First-principles data

Calculations on dissociative electron attachment to gas-phase BHF yielding H⁻ and BF with ωB97M-V//ωB97X-D3(BJ) (remark: not checked against measurements) yield a thermochemical threshold energy at 0 K of 1.18 eV.
Calculations on the reaction WBr5(g) → W(s) + 5/2 Br2(g) with optB88-vdW//rev-vdW-DF2 (remark: this method missed its lab check, putting depositions too far uphill) yield an electronic reaction energy of 3.35 eV, a reaction free energy with each gas at 1 bar (200 °C) of 2.45 eV, a reaction free energy with each gas at 1 bar (300 °C) of 2.27 eV and a reaction free energy with each gas at 1 bar (400 °C) of 2.10 eV.